Simulation summary

Calculations on the reaction In-O + NH3 → In-NH2 + H-O of one molecule with one In-O bond in glassy InGaZnO4 (at one 2.27 Å bond picked for a low product, with the attacked In bonded to 5 O, and the leaving O to 1 Ga, 2 Zn and 1 In at angles of 90°, 95° and 118° to the bond, with the molecule beside it, before it reacts) with r²SCAN+rVV10 (remark: a learned potential made the glass; other bonds change too) yield a distance between the attacked In and the leaving O of 2.26 Å, a d(In–N) between the attacked atom and the N from the molecule of 3.18 Å, a separation between the incoming molecule's N and the transferred H of 1.04 Å and a distance d(O–H) between the leaving and transferred atoms of 4.02 Å.

Calculations on the band of the bend of OH bonded to Hf and Si (mixed with the Si-O stretch of O bonded to Hf and Si; the higher in wavenumber of 2 such; one mode per cell) at the reacting site after the step O-H* + HfCl4 → O-HfCl3* + HCl on α-quartz SiO2(10-10) (7.6 vicinal silanols nm⁻²) (simulation cell of 1.3 nm²) with r²SCAN+rVV10 (remark: the product may have lower forms) yield a relative contribution of the named vibration to the band of 58 %.

With r²SCAN+rVV10//rev-vdW-DF2, we obtain for Co(CO)4* → Co(CO)3* + CO* on the Al/Co-terminated CoAl(110) surface with 14.3 preadsorbed Al atoms/nm² (A = 0.91 nm²) (remark: the same calculation in rev-vdW-DF2 missed its lab check on clean surfaces' barriers; the surface itself rearranges; no saddle was found on the path; the slab's lower magnetic state isn't used) a forward barrier on the proposed reaction coordinate, measured from the adsorbed reactant of 0.54 eV and a top of the proposed energy profile, with the gas-phase reactant as the zero of energy of -1.91 eV.

With r²SCAN+rVV10//rev-vdW-DF2, we obtain for the reaction Al(CH3)2(Cp)* → Al(CH3)2* + (Cp)* on Al/Cu-terminated θ-CuAl2(101) (remark: the same calculation in rev-vdW-DF2 missed its lab check) a reaction barrier measured from the adsorbed reactant of 0.34 eV and a TS energy vs. gas-phase reactant of -1.11 eV.

Calculations on gaseous ZnClBr (name: bromochlorozinc) with binary-encounter-Bethe (BEB) theory on G0W0 levels//ωB97X-D3(BJ) (remark: this method missed its lab check) yield a maximum total ionisation cross section by electron impact of 10.2 Å².

Calculations on Li on Ga's site next to Mn on Ga's site in wurtzite GaN (P63mc) (charge +1, spin 1/2, about Cs symmetry, nucleus: Ga with 4 N at 1.93 to 1.95 Å, 5.19 Å from the atom with the most spin) with HSE06 (remark: the ground state is unsure; may not be the lowest state of this charge; may be spin-contaminated; the isotropic part lacks core polarization) yield a gallium-69 contact hyperfine constant of 97.9 MHz and an axial hyperfine coupling constant b of ⁶⁹Ga (with A∥ = a + 2b) of -1.09 MHz.

With CCSD(T) with measured sublimation enthalpies, we obtain for the reaction Ni(acac)2(g) + 12 N2O(g) → Ni(s) + 6 CO2(g) + 4 CO(g) + 7 H2(g) + 12 N2(g) (acac: acetylacetonate) a reaction enthalpy ΔH at T = 298 K of -31.98 eV.

Calculations on the reaction Si-Si + H2S → Si-SH + H-Si of one molecule with one Si-Si bond in a-Si:H (10% H, H12Si108 cell) (typical homopolar bond of 2.29 Å, target Si with 1 H and 3 Si neighbours, departing Si with 4 Si neighbours making 103°, 113°, 123° with the bond) with PBE0-D3(BJ) on r²SCAN+rVV10 geometries (remark: barely checked against measurements; a learned potential made the glass; probably about 0.2 eV too low, to judge by coupled cluster on molecules; the attacked bond doesn't fully break) yield a barrier height from the molecule's lowest-energy configuration adjacent to the bond of 1.39 eV.

Calculations on CH3CH2OH* → CH3CH2O* + H* on EtCp-precovered Mo(110) (2.3 EtCp/nm²) (A = 1.75 nm²) with optB88-vdW//rev-vdW-DF2 (remark: not checked against measurements) yield a reaction energy at infinite separation of the adsorbed species of -1.82 eV.

Calculations on substitutional Al on the Zn site neighboring H in an interstitial position in ZnTe (ground-state configuration in each charge state) with r2SCAN (remark: the pair may not be bound; not checked against measurements) yield a lowest principal value of the elastic dipole tensor for q = +2, EF = E_VBM (positive = expansive) of 8.0 eV, an elastic dipole tensor, middle principal component, q = +2, EF at VBM, positive if the defect expands the lattice of 8.0 eV and a maximum eigenvalue of the elastic dipole tensor Pij for q = +2 and EF = E_VBM (positive = expansive) of 9.8 eV.

With ωB97X-D3(BJ), we obtain for the transition state of the gas-phase ligand exchange SiF4 + SiH2Cl2 → SiHF3 + SiHCl2F (singlet path) an unsigned imaginary frequency νi of 190 cm-1, an interatomic distance of the additional Si···Si contact between the reactants of 2.74 Å, a Mayer bond index of the additional Si–Si bond between the reactant fragments of 0.22 and a net charge of the first reactant fragment from Hirshfeld population analysis of -0.10 e.

With r2SCAN, we obtain for an additional O atom in a-Ni60Nb40 (mean over configurations, highest saddle point along the easiest infinite (percolating) pathway) (remark: a learned potential made the glass) an oxygen–host closest-approach distance of 1.94 Å and a number of host atoms coordinating O of 5.3.

Calculations on an O atom (bonded to 2 In and 2 Zn; 3.84 Å from the defect) at interstitial H (charge -1; as a hydroxyl; nearest metals Zn at 2.3 Å, Zn at 2.5 Å, In at 2.6 Å, In at 2.6 Å and In at 2.8 Å) in In-Zn-O in the amorphous phase (In:Zn at. ratio 1:2) with LAK on r²SCAN geometries (remark: such values missed their lab check; a learned potential made the glass; it may ionize in a larger cell; metals trap two of the electrons, and in HSE06 such forms are almost never as stable as charge +1; includes a lasting rearrangement of the glass) yield a ¹⁷O C_Q of 2.76 MHz.

With ωB97M-V/SMD//B3LYP-D4, we obtain for water attack on cluster-modeled SiO2 (Si(OH)F2-OSiH3) with Si-O bond rupture in aqueous solution (pure water, 4 explicit water molecules added, via the associative pathway) (remark: this method missed its lab check) a free energy of adduct intermediate IM3 with respect to the isolated reactants at 25 °C of 40.2 kJ mol⁻¹ and a ΔG(separated reactants → product complex) at 25 °C of 20.9 kJ mol⁻¹.

With LAK on r²SCAN geometries, we obtain for an O atom (bonded to 1 In, 1 Ga and 2 Zn; 2.81 Å from the defect) at an O vacancy holding one H (charge -1; as H on metal; the missing O was bonded to 2 In, 1 Ga and 1 Zn; nearest metals Ga at 1.8 Å, In at 2.1 Å, In at 2.2 Å, Zn at 2.2 Å and In at 3.5 Å) in amorphous In-Ga-Zn oxide (In:Ga:Zn = 5:1:3) (remark: such values missed their lab check; a learned potential made the glass; it may ionize in a larger cell; metals trap two of the electrons, and in HSE06 such forms are almost never as stable as charge +1) a ¹⁷O C_Q of -3.33 MHz.

With rev-vdW-DF2//r²SCAN+rVV10, we obtain for the etch step (*C)3Si• + HF(g) → (*C)3SiF + H(g) (the dangling bond taking F from HF) on 4H-SiC(0001), with one H on each top Si atom (0.98 nm² cell) (remark: r2SCAN+rVV10 missed its lab check on barriers; a lower path may exist; on the hexagonally stacked one of this polytype's two terraces; semilocal DFT tends to lower or remove radicals' barriers) a ΔE‡ relative to the adsorbed reactants of 0.88 eV, a ΔE‡ measured from the separated reactants of 0.68 eV and a reverse activation energy relative to the adsorbed products of 1.05 eV.

With HSE06, we obtain for O interstitial near the interface of SiO2 on both c-plane faces of 4H-SiC (model no. 3) (4.6 Å into 4H-SiC from interface 1, Si face (0001) of 4H-SiC against SiO2, bonded to 1 C + 1 Si at charge 0 and to 3 Si at charge -2) (remark: one site in one model; one charge is only metastable; this method missed its lab check) an ε_vert(-1 → 0) − E_VBM of 4H-SiC of 3.03 eV, an E_relax after vertical transition (-1 → 0) of 0.43 eV and a mass-weighted distortion ΔQ (0/-1) of 1.0 amu^½ Å.

With DD-PBE0, we obtain for the F-for-O substitution in amorphous Ga-Zn oxide with 1 Ga to every 2 Zn (on a threefold-coordinated O site with Ga (1.86, 1.88 Å) and Zn (1.96 Å) neighbors in the pristine host) (remark: a learned potential made the glass; not checked against measurements; one site in one model) a Fermi level, counted upwards from the conduction band minimum, at which the ion takes two electrons and parts into a neutral O vacancy and a distant ion (charge +1) of -0.33 eV.

Calculations on Cu(iPr-amd) adsorbed on Al/Cu-terminated η2-CuAl(001) (axes b < c < a) (iPr-amd: N,N'-diisopropylacetamidinate) with rev-vdW-DF2 yield a shortest bond between an Cu atom of the adsorbate and an Cu atom of the surface of 2.39 Å, a shortest Cu-Al distance (adsorbate Cu, surface Al) of 2.48 Å, a shortest N-Al distance (adsorbate N, surface Al) of 1.97 Å, a max. C-C bond length (adsorbate) of 1.53 Å, a longest C-N bond length in the adsorbate of 1.49 Å and an adsorbate Cu–N bond length of 1.91 Å.

With transition-state theory on ωB97M-V//r²SCAN+rVV10, we obtain for the reaction H* + H* → H2(g) (recombinative desorption) at two top atoms that face each other across a trough (In-H and Sb-H) on otherwise bare InSb(110) (surface supercell of 1.80 nm²) (remark: r2SCAN+rVV10 missed its lab check on barriers) a base-10 logarithm of the barrier-crossing rate constant in s⁻¹ at 300 °C of 4.7, a base-10 logarithm of the barrier-crossing rate constant in s⁻¹ at 400 °C of 5.9 and a base-10 logarithm of the barrier-crossing rate constant in s⁻¹ at 500 °C of 6.8.

With RPBE on r²SCAN geometries, we obtain for Bi diffusing by the vacancy mechanism in orthorhombic IrSi (Pnma, orthorhombic) (at a Si lattice site with a paired Si vacancy, cell axes ordered b < a < c) (remark: not checked against measurements) an impurity–vacancy binding energy (positive if attractive) of 0.68 eV.

With PBEsol on rescaled r²SCAN geometries, we obtain for I hopping between interstitial positions in orthorhombic TiSi2 (Fddd, orthorhombic) (at the energy minimum I displaces one Si atom and sits on its lattice site) (remark: not checked against measurements; the small cell strains the interstitial, raising its energy; the small cell strains the saddle, raising its energy; one hop wasn't confirmed by a DFT saddle, so a barrier may be higher) an Em (3D diffusion, without ZPE) of 3.18 eV and an activation energy for three-dimensional migration including r2SCAN zero-point energy of 3.17 eV.

Calculations on substitutional F on the O site neighboring substitutional Fe on the Ga site in β-Ga2O3 (C2/m, monoclinic) (charge +1, spin 5/2, on the O site with 3 Ga at a mean 1.91 Å and the Ga site with 6 O at a mean 2.00 Å, about C1 symmetry, nucleus: Fe with 5 O at 1.93 to 2.10 Å and 1 F at 2.19 Å, part of the defect and with the most spin) with HSE06 (remark: transition-metal guests' couplings missed their lab check; the orbital term is left out, and may be large) yield an isotropic hyperfine constant a of iron-57 of -19.9 MHz and a ⁵⁷Fe dipolar hyperfine parameter A_dip (A∥ = A_iso + 2A_dip) of 0.15 MHz.

Calculations on cation-codoped polar orthorhombic HfO2 containing La (6.25% of cation sites) and V (6.25% of cation sites) (fully relaxed, one Hf28La2V2O64 SQS, uniform shift-across (SA) switching path through Pbcm, O passing through the cation planes) with r2SCAN (remark: not checked against measurements) yield a ferroelectric switching barrier of 145.5 meV per formula unit, a ΔE between final and initial polarization states, E_final − E_initial, with dopants kept on their original sites of 11.8 meV per formula unit and a half the switched polarization along c of 80.9 μC/cm2.

Calculations on Cl hopping between interstitial positions in GaSb (path: the lowest for long-range travel, charge -1) with r2SCAN (remark: a rival form or path lies close; not checked against measurements) yield a migration barrier at a hydrostatic volumetric strain of -1.5% of 0.976 eV, a migration barrier at a hydrostatic volumetric strain of +1.5% of 0.977 eV, an Em at -2% biaxial (001) in-plane strain, most favourable orientation of 0.923 eV, an Em at +2% biaxial (001) in-plane strain, most favourable orientation of 0.920 eV, a migration energy at -1% strain under uniaxial stress along [110], most favorable orientation of 0.926 eV and a migration energy at +1% strain under uniaxial stress along [110], most favorable orientation of 0.912 eV.

Calculations on Al(C2H5)3 adsorbed on the mixed aluminum/nickel-terminated (110) face of NiAl already covered with 2.1 PF3 species per square nanometer (A = 0.94 nm²) with rev-vdW-DF2 yield a net charge of the adsorbed species by Bader analysis of -0.08 e, a work function change upon adsorption, ΔΦ of -0.30 eV and a highest harmonic vibrational frequency of the adsorbate of 3014 cm-1.

Calculations on interstitial H in amorphous In-Mg-Zn oxide (In:Mg:Zn = 3:1:2) with HSE06 (relaxed in HSE06) (remark: a learned potential made the glass; not checked against measurements) yield a σ(Em,min) over sites, proton hop to another O, q = +1 of 0.23 eV.

Calculations on the bond-breaking step RhF6* → RhF5* + F* on fluorine-precovered rhodium (111), 9.9 F nm⁻² (A = 1.01 nm²) with RPBE//rev-vdW-DF2 (remark: any barrier to entering the layer is left out) yield a TS energy vs. gas-phase reactant of 0.54 eV.

With r²SCAN+rVV10, we obtain for the band of the wag of CH2 bonded to C and Si (mixed with the rock of CH3 bonded to C; one mode per cell) at the reacting site after the step O-H* + Si(nPr)Cl3 → O-Si(nPr)Cl2* + HCl on HfO2(-111) (monoclinic, hydroxylated, terminal OH 2.3/nm², bridging OH 2.3/nm²) (simulation cell of 1.3 nm²) (remark: not checked against measurements; the product may have lower forms) an infrared intensity I⊥ (per cell, field perpendicular to the surface plane) of 1.0 km/mol.

Calculations on a surface Pd atom (bonded to 9 Pd, and to 2 C of the adsorbate; 0.1 Å above the adsorbate-free surface's top heavy atom) beside intact adsorbed acetylacetone (enol) on bare Pd(111) (coverage 0.95 per nm²) with r²SCAN on r²SCAN+rVV10 geometries yield a ground-state Bader charge of Pd of 0.06 e and a final-state partial charge on Pd from Bader analysis, including the charge of the core hole of 0.23 e.

Calculations on substitutional B on the Si site neighboring substitutional Y on the Hf site in hafnon (HfSiO4) (charge 0, Cs symmetry, local vibrational mode: the 2nd highest of 3) with r2SCAN (remark: its lab check passed, but had no case like this; may lie within the host's longitudinal optical band) yield a change in harmonic wavenumber when the defect's boron-11 atom is replaced by boron-10 of 27.4 cm-1.

With G0W0@ωB97X-D3(BJ)//ωB97X-D3(BJ), we obtain for gaseous YCl2(OiPr) (name: dichloro(isopropoxo)yttrium) (remark: not checked against measurements) a binding energy of occupied level 13 counted down from the HOMO, degenerate levels counted once of 22.8 eV, a binding energy of occupied level 14 counted down from the HOMO, degenerate levels counted once of 23.5 eV, a binding energy of occupied level 15 counted down from the HOMO, degenerate levels counted once of 23.9 eV, a binding energy of occupied level 16 counted down from the HOMO, degenerate levels counted once of 24.3 eV, a binding energy of occupied level 17 counted down from the HOMO, degenerate levels counted once of 29.8 eV and a binding energy of occupied level 18 counted down from the HOMO, degenerate levels counted once of 33.5 eV.